Computed values

| formula | space group | case | functional | remark | result |
|---|---|---|---|---|---|
| Ge-substituted perovskite SrHfO3 (1 Ge on Hf sites per 8 formula units) | - | unstressed R-3 structure | r²SCAN+rVV10 | not checked against measurements; functionals give different space groups | average distance from Sr to its bonded neighbors 2.718 Å; length of the shortest bond to any strontium atom 2.493 Å; effective co-ordination number of strontium 9.1; maximum displacement of strontium atoms from their ideal sites 0.12 Å; average distance from Hf to its bonded neighbors 2.069 Å; length of the shortest bond to any hafnium atom 2.048 Å |
| gas-phase dissociation AsMe2(tBu) → AsMe2 + tBu | - | - | r²SCAN-D4//ωB97X-D3(BJ) | not checked against measurements | dissociation energy at 0 K 2.13 eV |
| amorphous indium gallium oxide with an atomic In:Ga ratio of 2:1 | - | O atom (bonded to 2 In and 1 Ga; to 2 In and 2 Ga without the defect; 3.24 Å from the defect) at an O vacancy (charge 0; the missing O was bonded to 1 In and 2 Ga; nearest metals In at 1.8 Å, Ga at 1.8 Å, Ga at 2.7 Å, Ga at 3.0 Å and In at 3.6 Å) | HSE06 on r²SCAN geometries | such values missed their lab check; a learned potential made the glass; the structure isn't a minimum in HSE06; it may ionize in a larger cell | ¹⁷O C_Q 4.08 MHz |
| Cd adatom on a free-standing GaSe monolayer containing a single top-layer Se vacancy | - | - | rev-vdW-DF2 on r²SCAN+rVV10 geometries | not checked against measurements | penetration barrier from above, relative to the landing site 1.54 eV; penetration barrier from below, relative to the landing site 1.42 eV |
| α-quartz germania | P3_121, No. 152 | arsenic-for-oxygen substitution (As_O), atoms exchanged with reservoirs of the pure elements | HSE06 | not converged with the cell's size; an unsure finite-size correction; not checked against measurements | formation energy in the +5 charge state with the Fermi level at the valence band maximum -6.21 eV |
| Ge(100)-(2×1), with one I on each dimer atom | - | etch step (*Ge)2(*GeI)GeI + Br(g) → (*Ge)2GeIBr + *GeI• (Br• breaking the Ge-Ge dimer bond), 1.28 nm² cell | rev-vdW-DF2//r²SCAN+rVV10 | not checked against measurements; the radical is already chemically bound; without the halogen atom's spin-orbit coupling | adsorption energy E_ads prior to reaction, with negative values for exothermic adsorption -0.92 eV |
| initially adsorbate-free p(2×2) buckled-dimer Si0.5Ge0.5(100), bearing 19.6 adsorbed O atoms per nm² | - | reaction 1/2 O2(g) → O(surface), 1.23 nm^2 surface supercell | HSE06//r²SCAN+rVV10 | r2SCAN+rVV10 missed its lab check on metals; a rebuilt layer, which a real surface needn't reach; one random arrangement of the alloy | integral reaction energy at this coverage, averaged from zero coverage -3.90 eV; average reaction energy from 13.1 per nm² to this coverage -3.67 eV |
| wet-etch step in which HCl in water breaks the Ga-O bond of the Ga2O3 cluster model Ga(OH)F(H2O)-OGa(OH)2(H2O) | - | 3 additional explicit water molecules, 1 M preassociated etchant, incoming ligand binds to the metal first | LC-ωPBE-D3(BJ)/SMD//B3LYP-D4 | this method missed its lab check; includes the metal's uptake of water; the metal may hold too few waters; forms with a further bridge, which can be much lower, were left out | relative Gibbs energy of the pre-reactive complex (25 °C, separated reactants as zero) -50.4 kJ/mol; Gibbs free energy of the first transition state (Ga-Cl bond formation) relative to the separated reactants at 25 °C -12.9 kJ/mol |
| gaseous AlMe2Et | - | name: ethyldimethylaluminium | G0W0@ωB97X-D3(BJ)//ωB97X-D3(BJ) | not checked against measurements | binding energy of occupied level 8 counted down from the HOMO, degenerate levels counted once 15.0 eV; binding energy of occupied level 9 counted down from the HOMO, degenerate levels counted once 19.9 eV; binding energy of occupied level 10 counted down from the HOMO, degenerate levels counted once 21.8 eV; binding energy of occupied level 11 counted down from the HOMO, degenerate levels counted once 23.7 eV |
| bilayer of MoSiGeN4 (N-Ge-N-Mo-N-Si-N from the bottom) on MoSi2N4 midway between AbBcBbA BaAcAaB and AbBcBbA CbBaBbC stacking | - | stacking notation starts at the bottom, capitals mark anions, common in-plane lattice imposed on the layers | rev-vdW-DF2 | not checked against measurements | energy of this stacking minus that of AbBcBbA BaAcAaB stacking 29.35 meV per unit cell; d_int (distance between the layers' facing atomic planes) 3.036 Å; electrostatic potential difference (vacuum above minus vacuum below) 578.5 mV |
| gallium arsenide (GaAs) | - | oxygen–silicon complex (O_As–Si_As), charge -1, spin 1/2, about C1 symmetry, nucleus: Ga with 3 As at 2.46 to 2.47 Å, with the most spin | HSE06 | this charge is never the stable one; the isotropic part lacks core polarization | isotropic hyperfine parameter a(⁶⁹Ga) 1823 MHz; Ga-69 dipolar hyperfine constant A_dip (A∥ = A_iso + 2A_dip) 77.1 MHz |
| 4H-silicon carbide | - | aluminum–aluminum complex (Al_Si–Al_Si), 4H polytype, charge -1, spin 1/2, on the hexagonal site of Si and the hexagonal site of Si, about Cs symmetry, nucleus: Si with 4 C at 1.87 to 1.90 Å, 4.77 Å from the atom with the most spin, mean of 2 alike | HSE06 | rough, as it's sensitive to the k-mesh; the isotropic part lacks core polarization | ²⁹Si HFC Axx (principal value of smallest magnitude) 10.1 MHz; middle principal silicon-29 HFC value by magnitude 18.8 MHz; ²⁹Si principal hyperfine coupling constant of largest magnitude 19.8 MHz |
| COOH(ads) → CO(ads) + OH(ads) on NiAl(100) with Al termination | - | - | rev-vdW-DF2 | not checked against measurements | ΔE_rxn (species adsorbed separately) -1.33 eV |
| interstitial H near the a-ZrO2/a-Al2O3 interface | - | distance to interface 2 = 1.6 Å, in a-ZrO2, CN(O) = 1 at q = +1, CN(Zr) = 2 at q = -1 | HSE06 | one site in one model; its depth differs with its charge; this method missed its lab check; includes rebonding | mass-weighted distortion ΔQ (+1/-1) 6.9 amu^½ Å |
| surface reaction CH2C* → CHC* + H* on aluminum-terminated D023-ZrAl3(110) | - | - | RPBE//rev-vdW-DF2 | - | Ea from the adsorbed reactant 1.26 eV |
| CH3CH2I* → CH3CHI* + H* on EtCp-precovered Ir(111) (1.9 EtCp/nm²) | - | cell cross-section 1.61 nm^2 | r²SCAN+rVV10//rev-vdW-DF2 | the same calculation in rev-vdW-DF2 missed its lab check on clean surfaces' barriers; a reactant or product has no intact minimum; the clean surface's cell may differ in width | ETS(covered) − ETS(clean), both relative to the gas phase 0.49 eV |
| β-gallium(III) oxide | - | zinc–lithium complex (Zn_Ga–Li_i), charge +2, spin 1, on the Ga site with 4 O at a mean 1.84 Å, about Cs symmetry, nucleus: Zn with 4 O at 1.80 to 2.08 Å, 1 Ga at 2.50 Å and 1 Li at 2.50 Å, part of the defect, 2.99 Å from the atom with the most spin | DD-PBE0 on HSE06 geometries | the isotropic part lacks core polarization | ⁶⁷Zn isotropic hyperfine interaction A_iso 0.18 MHz; ⁶⁷Zn anisotropic hyperfine constant b (A∥ = a + 2b) 0.08 MHz |
| amorphous indium gallium oxide with an atomic In:Ga ratio of 1:2 | - | Ga atom (bonded to 5 O at 1.87 to 2.06 Å), defect-free, melt-quenched sample 5 | r2SCAN | such values missed their lab check; a learned potential made the glass | ⁷¹Ga C_Q -10.9 MHz; quadrupole asymmetry parameter η 0.11 |
| diffusion of Cl along the (10-11)[1-210] symmetric tilt GB in hcp Ru | - | - | r2SCAN | this method missed its lab check | energy penalty for substitutional occupancy by Cl relative to its most stable state there 0.00 eV; ΔE(Cl_Ru–V_Ru) vs. the lowest-energy Cl configuration there 0.63 eV; relative stability of the Cl interstitial/interstitialcy (energy above the lowest-energy Cl state there) 1.67 eV |
| Ti-doped Zn2SnO4 (P4122), 25% Ti_Sn, 3.1×10²¹ cm⁻³ | - | without spin-orbit coupling, periodic arrangement of neutral dopant atoms, undoped bulk r2SCAN cell dimensions | HSE06 on r²SCAN geometries | not checked against measurements | Ti d second-lowest conduction-band level, mean energy relative to the valence band maximum 7.01 eV; E_min − E_VBM of the second-lowest Ti d level in the conduction band 6.38 eV; E_top(second-lowest Ti d level, in CB) − E_VBM 7.63 eV; filling of the second-lowest titanium d level in the conduction band 0.0 %; Ti projection of the second-lowest Ti d-like band in the CB 46 % |
| anatase TiO2 (I41/amd) doped with Ta on 6.25% of the Ti sites (1.8×10²¹ cm⁻³) | - | without spin-orbit coupling, periodic arrangement of neutral dopant atoms, undoped bulk r2SCAN cell dimensions | TASK on r²SCAN geometries | not checked against measurements | ΔE_VBM (doped minus undoped, host cores aligned) -0.124 eV; spectral weight retained by the valence band edge 99 %; Ta character at the top of the valence band 0.2 %; EC(doped) − EC(undoped) with the host cores aligned 0.048 eV; conduction-band-edge spectral weight after doping 99 %; atom-projected weight of Ta at the conduction band edge EC 3.0 % |
| clean MgO(100) | - | surface Mg atom (bonded to 5 O; 2.2 Å below the adsorbate-free surface's top heavy atom) beside intact adsorbed Mo(CO)6, coverage 0.71 × 10¹⁴ cm⁻² | HSE06 ΔSCF on r²SCAN+rVV10 geometries | its lab check passed, but had no case like this; its calibration, in a metal, may not carry over; a bond of the surface opens | Mg 2p3/2 binding energy (referenced to the vacuum level of the adsorbate-free surface, calibrated to one measured line) 53.62 eV |
| amorphous gallium zinc oxide with an atomic Ga:Zn ratio of 5:1 | - | O atom (bonded to 3 Ga; 3.97 Å from the defect) at interstitial H (charge -1; as H on metal; nearest metals Ga at 1.5 Å, Zn at 2.0 Å, Ga at 3.0 Å, Ga at 3.3 Å and Ga at 3.3 Å) | LAK on r²SCAN geometries | such values missed their lab check; a learned potential made the glass; usually not the lowest form at this charge; includes a lasting rearrangement of the glass | ¹⁷O C_Q 5.15 MHz |
| cubic aluminum (Al) | Fm-3m, No. 225 | brittle cleavage on a (111) plane containing an interstitial hydrogen layer, 4.84 H atoms/nm² (1 per 3 primitive in-plane cells), charge-neutral supercell, cleavage plane between atomic layers 2.30 Å apart, H in the crystal prior to cleavage | r2SCAN | estimated from the stress that remains | sheet-normal dilatation 0.16 Å |